Calculated properties

crystal, space group, system, functional, remark, result
(010) orthorhombic Al1 Fe1 Ga1 surface, Pmmm, -, RPBE, -, DFT (RPBE) adsorption energy for H* -0.62 eV; *CH3 adsorption energy ΔE from RPBE 0.51 eV; DFT-RPBE adsorption energy of atomic hydrogen minus that of CH3 -1.14 eV
1T-HfTe2, P-3m1, (0001) surface, RPBE, -, DFT (RPBE) adsorption energy for H* 1.10 eV; DFT (RPBE) adsorption energy for N* 0.63 eV; ΔE_H* − ΔE_N* (RPBE) 0.472 eV
(001) tetragonal Hf1 Se1 Ta1 surface, P4/nmm, -, RPBE, -, DFT (RPBE) adsorption energy for H* 0.81 eV
rhombohedral Ge3 Ir2, R-3c, -, RPBE, -, DFT (RPBE) adsorption energy for H* -0.24 eV; *OH adsorption energy ΔE from RPBE -0.39 eV
(201) orthorhombic N4 Sc1 Ti3 surface, Cmmm, -, RPBE, -, DFT (RPBE) adsorption energy for H* 0.37 eV; DFT (RPBE) adsorption energy for N* 1.25 eV; ΔE_H* − ΔE_N* (RPBE) -0.888 eV
(0001) hexagonal N3 Si1 Ti4 surface, P6_3/mmc, slab: large, RPBE, -, DFT (RPBE) adsorption energy for H* -1.21 eV
TiAlSi, Cmcm, (010) surface, RPBE, -, DFT (RPBE) adsorption energy for H* 0.18 eV; *OH adsorption energy ΔE from RPBE -0.378 eV; DFT-RPBE adsorption energy of atomic hydrogen minus that of OH 0.55 eV
(010) monoclinic As1 In3 Te3 surface, Cm, -, RPBE, relaxed again to a volume 12% larger than its try's, DFT (RPBE) adsorption energy for H* 0.53 eV